First-principles data

| Formula | Space group | System | Functional | Remark | Result |
|---|---|---|---|---|---|
| bare θ-TaN(0001), ending in Ta | - | ordered monolayer of the carboxylic acid C19H38O2 (R-COOH → RCOO* + ½ H2, R = octadecyl), 5.38 molecules/nm², 2 per cell | rev-vdW-DF2 | a carboxylate has bent over, and binds through its carbon too | number of gauche bonds in the tails 0 per cell; mean number of bonds to the surface 3.5 per molecule; mean bond length from the molecule's O to the surface's Ta 2.04 Å; mean bond length from the molecule's C to the surface's Ta 2.44 Å |
| post-reaction complex of the gas-phase protolysis Co(CH2CHCH2)(CO)3 + (CH3)3CNH2 → Co((CH3)3CNH)(CO)3 + CH3CHCH2 | - | singlet spin state | ωB97X-D3(BJ) (ωB97X-V for some structures) | - | entropy at 298 K and 1 bar relative to the separated reactants -178.6 J/(mol K) |
| vacancy-compensated, anion-doped Pca2₁ ZrO2 with N on 3.12% of anion sites and 1.56% of O sites empty | - | (001) orientation, +2% equibiaxial strain, Zr32O61N2 simulation cell, homogeneous P reversal via polar/spacer layer role exchange | r2SCAN meta-GGA | the same calculation in r2SCAN+rVV10 missed its lab check; real films switch at far lower fields | intrinsic coercive field from the path's steepest slope (forward) 21.0 MV/cm; intrinsic coercive field from the path's steepest slope (backward) 23.0 MV/cm |
| Cl-modified Al(100) (18.9 Cl nm⁻² added to the bare surface) | - | recoil ejection of AlCl2 from the surface, entire AlCl2 fragment knocked perpendicularly away from the surface, initially held by 2 Al–Cl bonds with its Al atom 1.30 Å lower than the highest atom, lateral cell area 1.27 nm², 0 K | r2SCAN molecular dynamics | not checked against measurements | outward kinetic energy left to the AlCl3 once it has escaped (estimated after a recoil of 2.475 eV) 0.27 eV; outward kinetic energy left to the AlCl3 once it has escaped (estimated after a recoil of 3.663 eV) 1.24 eV |
| reaction cyclo[CCCHCHCH]* → CCHCHCHC* on Al/Cu-terminated θ-CuAl2(101) | - | - | rev-vdW-DF2 | - | C-C distance in the transition state (breaking bond) 2.13 Å; magnitude of the transition state's imaginary frequency (rigid slab) 195 cm-1; net Bader charge on the adsorbate in the transition state -2.05 e; zero-point correction to the forward barrier -0.06 eV |
| α-Al2O3 | R-3c | Ni on Al's site, charge -1, spin 1, about C3 symmetry, nucleus: Ni with 6 O at 1.98 to 2.07 Å, part of the defect and with the most spin | DD-PBE0 on HSE06 geometries | not checked against measurements | quadrupole coupling eQVzz/h of ⁶¹Ni -0.44 MHz |
| ferroelectric Pca2_1 Hf0.5Zr0.5O2(001) film sandwiched between Ti-terminated TiN(111) electrodes under short-circuit conditions | - | 8 cation planes thick, ordered alloy, rock-salt TiN strained to fit the film, abrupt single-domain model, polarization counted from cubic fluorite, with V in place of all the outermost cations and 1/2 O added for each outermost cation at its top interface, polarized toward the top interface | PBEsol on r2SCAN+rVV10 geometries | not checked against measurements; sensitive to spin | out-of-plane electric field in the film (negative if it opposes the polarization) 4.4 MV/cm |
| reconstructed a-SiO2 surface with free OH groups, further modified with 0.7 HF per nm² | - | recoil ejection of SiF(OH) from the surface, 18.65 eV recoil of SiF(OH) as a whole along the outward surface normal, 2 Si-O bonds to the surface, Si 1.39 Å below the highest atom, 1.45 nm² cell, 0 K, single trajectory, departing fragment = kicked atoms plus any ligands still attached, minus any atoms that broke away | r2SCAN molecular dynamics | a learned potential made the glass | magnetic moment within the departing fragment's atomic spheres (at 7.19 fs) 0.00 μB; magnetic moment within the departing fragment's atomic spheres (at 15.5 fs) 0.00 μB; magnetic moment within the departing fragment's atomic spheres (at 23.93 fs) 0.00 μB; magnetic moment within the departing fragment's atomic spheres (at 36.54 fs) 0.00 μB; magnetic moment within the departing fragment's atomic spheres (at 61.71 fs) 0.00 μB; magnetic moment within the departing fragment's atomic spheres (at 103.71 fs) 0.00 μB |
| a-HfO2 (6.7 OH/nm²) | - | Si atom (in SiH2; bonded to 2 H, and to 2 O of the surface) of reacted SiH2 (turned into H3OSi (with OH from the slab, on O)), 0.84 nm⁻² coverage | r2SCAN on r2SCAN+rVV10 geometries | one small patch, and a learned potential made the glass; other products may be lower; less sure, as electrons probably drifted into a level that the hole pulls down | Bader charge of Si (with the core hole, counting its charge) 2.60 e; adsorbate's gain of Bader electrons with the core hole (which overstates the charge transfer) 0.54 |
| the gas-phase protolysis B(CH3)3 + PH3 → CH3B(CH3)PH2 + CH4 | - | - | ωB97X-D3(BJ) | - | activation entropy at 298 K and 1 bar (from separated reactants, singlet path) -168.6 J/(mol K); zero-point contribution to the activation enthalpy (from separated reactants, singlet path) 12.1 kJ/mol |
| pristine β-Si3N4(0001) | - | C atom (bonded to 2 H and C, and to Si of the surface) of intact adsorbed GaEt3, 0.67 nm⁻² coverage | PBEsol ΔSCF on r2SCAN+rVV10 geometries | not checked against measurements; the surface is metastable, as it has a lower form; partly dissociated, with a bond stretched by over 18%; at best metastable, as a reacted form is lower | core-level C 1s binding-energy shift (relative to C bonded to 2 H, C and Ga in gaseous GaEt3) 0.55 eV |
| pristine Cu(111) | - | surface Cu atom (bonded to H and 9 Cu, and to Si of the adsorbate; level with the adsorbate-free surface's top heavy atom; one of 2 alike) beside intact adsorbed SiH2(NEt2)2, 0.67 nm⁻² coverage | PBEsol ΔSCF on r2SCAN+rVV10 geometries | its lab check passed, but had no case like this | core-level Cu 2p3/2 binding energy (from the Fermi level, calibrated to one measured line) 933.28 eV; core-level Cu 2p3/2 binding-energy shift (relative to the substrate's own line) 0.47 eV |
| molybdenum disilicide | I4/mmm | Ca at the Si position | optB86b-vdW on r2SCAN geometries | not checked against measurements; may not be converged with the cell's size | solution energy (against bulk Ca and bulk Si) 3.14 eV |
| Zn-substituted wurtzite BeO (33.3% cation-site substitution) | - | σ = 0, Be32Zn16O48 SQS (one configuration), lowest path found for P reversal of 48 f.u., no constraint on the path | DFT (PBEsol) | not checked against measurements | switching barrier 40.5 meV per formula unit |
| In(OH)2(H2O)-OIn(OH)2(H2O) + 2 HF reaction (aqueous, In-O cleavage, In2O3 cluster model) | - | 3 extra explicit H2O, [preassociated etchant] = 1 M, via initial coordination of the entering group to the metal | ωB97M-V/C-PCM//B3LYP-D4 | this method missed its lab check; the metal has fewer neighbors than in many solids, so may react far more easily than its film; the metal may hold too few waters; ωB97M-V's barriers on metals are below measured ones; forms with a further bridge, which can be much lower, were left out | log10 of the Eyring rate per bond in s⁻¹ (25 °C, 1 mol/L of preassociated etchant) 4.3 |
| hafnium silicate | I4_1/amd | Co at the Hf position, charge -1, spin 2, about C2v symmetry, nucleus: Si with 4 O at 1.63 to 1.64 Å, 3.61 Å from the atom with the most spin, mean of 2 alike | HSE06 hybrid DFT | the isotropic part lacks core polarization | isotropic ²⁹Si hyperfine coupling a -3.36 MHz; axial ²⁹Si hyperfine coupling b (A∥ = a + 2b) -0.79 MHz |
| Ru(cyclo[CH2CHCHCHCHCH]) adsorbed on Ru(10-15) precovered with 11.8 O per nm² | - | 1.35 nm² cell | r2SCAN+rVV10//rev-vdW-DF2 | the same calculation in rev-vdW-DF2 missed its lab check on clean surfaces; the layer rearranges into a higher form than its reference, and a lower one may exist; the search may have missed a lower arrangement of the layer | formation energy (against Ru(s), CH4(g) and H2(g)) 6.24 eV |
| amorphous 1:2:1 indium-gallium-zinc oxide | - | O atom (bonded to 1 In, 1 Ga and 2 Zn; 3.84 Å from the defect) at interstitial H (charge +1; as a hydroxyl; nearest metals Ga at 2.5 Å, Ga at 2.5 Å, Zn at 2.9 Å, In at 3.0 Å and In at 3.9 Å) | r2SCAN meta-GGA | such values missed their lab check; a learned potential made the glass; the sign means little, as η is near 1 | quadrupole coupling C_Q of ¹⁷O -3.47 MHz; field-gradient asymmetry η 0.93 |
| gallium nitride | - | Be at the Ga position paired with S at the N position, charge 0, atom: S with 1 Be at 2.14 Å and 3 Ga at 2.24 to 2.25 Å, part of the defect | HSE06 ΔSCF on r2SCAN geometries | such values missed their lab check, which had only other elements | core-level S 2p binding-energy shift (relative to S on N's site at charge +1) -0.76 eV |
| Ag | Fm-3m | free-standing 0.71 nm thick (111) film, 3 atomic layers, with 6.9 H atoms/nm² adsorbed in an ordered layer on the top face | PBEsol on rescaled r2SCAN geometries | not checked against measurements | adsorption energy per H atom (against ½ H2, negative if bound, without zero-point energy) -0.02 eV |
| cubic boron arsenide | F-43m | Si at the B position paired with the B vacancy, most stable geometry for each charge state | DD-r2SCAN | the spin is unsure; not checked against measurements | relaxation volume (charge 0) 11.5 Å³; slope of the formation energy with tensile biaxial strain in the (001) plane (charge 0, minimum over orientations) -202 meV/%; slope of the formation energy with tensile biaxial strain in the (001) plane (charge 0, maximum over orientations) -77 meV/%; slope of the formation energy with tensile strain under uniaxial stress along [110] (charge 0, minimum over orientations) -114 meV/%; slope of the formation energy with tensile strain under uniaxial stress along [110] (charge 0, maximum over orientations) -36 meV/% |
| amorphous 1:3:2 indium-gallium-zinc oxide | - | O atom (bonded to 2 Ga and 1 Zn; 3.08 Å from the defect) at an O vacancy with one H 3.8 Å away (charge -1; as H on metal; the missing O was bonded to 3 Ga; the metals nearest to the vacant site are Ga at 1.4 Å, In at 2.1 Å, Zn at 2.4 Å, Ga at 3.3 Å and Ga at 3.4 Å) | HSE06 on r2SCAN geometries | such values missed their lab check; a learned potential made the glass; metals trap two of the electrons, and in HSE06 such forms are almost never as stable as charge +1 | quadrupole coupling C_Q of ¹⁷O 6.35 MHz |
| cubic yttrium oxide | Ia-3 | Ge at the Y position paired with Ge at the Y position, charge +1, spin 1/2, on the Y site with 6 O at a mean 2.28 Å and the Y site with 6 O at a mean 2.28 Å, about C1 symmetry, nucleus: Ge with 3 O at 1.82 to 1.89 Å, part of the defect and with the most spin | DD-PBE0 on HSE06 geometries | this charge is never the stable one; the isotropic part lacks core polarization | isotropic ⁷³Ge hyperfine coupling a -803 MHz; axial ⁷³Ge hyperfine coupling b (A∥ = a + 2b) -17.1 MHz |
| wurtzite Al0.67Sc0.33N(0001) thin-film capacitor with its top and bottom Au(001) electrodes shorted together | - | MFM stack with abrupt interfaces, single-domain FE of 8 cation layers, lower-fraction cation in ordered zigzag chains, FCC gold strained to the FE lattice | RPBE on r2SCAN+rVV10 geometries | the same calculation in r2SCAN+rVV10 missed its lab check; includes any change in the interface's bonding | change in the electron barrier on polarization switching (pointing away from the electrode minus toward it) 0.59 eV |
| Mg monomer at an A step, the kind with square microfacets, on Mg(0001) | - | - | RPBE | the same calculation in r2SCAN+rVV10 missed its lab check on metal adatoms | adsorption energy at the step's foot, from the free atom (negative if bound) -1.162 eV |
| single Hf atom adsorbed on the bare (001) surface of W2N in the tetragonal β-Mo2N structure | - | - | RPBE | the same calculation in r2SCAN+rVV10 missed its lab check on barriers; the adatom is metastable, as it's lower once it enters or rearranges the surface; it may sink or react before it hops; the surface is metastable, as it has a lower form | hopping diffusion barrier in the easiest direction 1.008 eV |
| interstitial Ta in organosilicate glass (SiCOH) with a CH3/Si ratio of 2/3 | - | in charge state +1, EF = (E_VBM + E_CBM)/2, averaged over the most favourable site per cell | HSE06 on r2SCAN geometries | not checked against measurements; the glass is a bond-switching model | solution energy (against a free Ta atom) -3.87 eV |
| Si(100)-(2×1), with one H on each dimer atom | - | band of the N-C stretch of CH2 bonded to C and N (mixed with the N-C stretch of CH3 bonded to N; the higher in wavenumber of 2 such; 3 modes per cell) at the reacting site after the step Si-H* + Hf(NEtMe)4 → Si-Hf(NEtMe)3* + HNEtMe, 1.2 nm² cell | DFT (PBEsol) | the product may have lower forms | mean length of the stretching bonds 1.449 Å |
| amorphous 2:3:1 indium-gallium-zinc oxide | - | O atom (bonded to 2 In and 1 Ga; 3.89 Å from the defect) at an O vacancy holding two H (charge +2; as one H on metal and a hydroxyl; the missing O was bonded to 1 In and 2 Ga; nearest metals Ga at 1.9 Å, In at 1.9 Å, Ga at 3.1 Å, Ga at 3.2 Å and Ga at 3.6 Å) | LAK on r2SCAN geometries | such values missed their lab check; a learned potential made the glass; includes a lasting rearrangement of the glass | quadrupole coupling C_Q of ¹⁷O 4.45 MHz |
| Y_Hf in the TiN(001)/m-HfO2(010)/TiN(001) stack with 7.5 excess O per nm² | - | 3.1 angstrom from the electrode's outer atomic plane at interface no. 1, inside monoclinic HfO2, bonding partners 7 O, 9.4×10¹³ per square centimetre | HSE06 hybrid DFT | one site in one model; includes a wider rearrangement of the stack; only its sign was checked against measurements | shift of the electron barrier (positive if the effective work function rises) 0.17 eV |
| (01-12) face of α-AlF3 after addition of one AlF3 formula unit | - | reaction Al* + 3 F* + Hacnac(g) → AlF2(acnac)(g) + HF(g) (acnac = 4-iminopent-2-en-2-olate) at the added Al atom (originally bonded to 5 F), 1.92 nm² surface cell | ωB97M-V//r2SCAN+rVV10 | r2SCAN+rVV10 missed its lab check on which materials etch | overall reaction energy per atom removed 2.25 eV |
| a free-standing (100) film of 6 cation layers cut from antipolar orthorhombic (Pbca) Hf0.5Zr0.5O2 | - | indexed on a 10.0 × 5.2 × 5.1 Å cell, Hf and Zr in alternate planes, with 2 HCl taken up on each face per 27 Å² cell | HSE06 on r2SCAN+rVV10 geometries | not checked against measurements; the bare film is only metastable; sensitive to the arrangement of H | change in ionisation energy from the bare film (from the bulk band edge, mean of both faces) 1.06 eV |